DFT results

Task: estimate the rev-vdW-DF2 result for the band of the Si-O stretch of OH bonded to Si (the higher in wavenumber of 2 such; one mode per cell) at the reacting site after the step O-SiMe3* + SiH(NMe2)3 → O-SiH(NMe2)2* + SiMe3(NMe2) (earlier: SiMe3(NMe2) binds at O-H and loses NMe2 as HNMe2) on α-cristobalite SiO2(101) with 4.9 single silanols per nm² (1.6 nm² cell) (remark: not checked against measurements; the product may have lower forms).
Answer: IR intensity per cell from the dynamic dipole normal to the surface 100 km/mol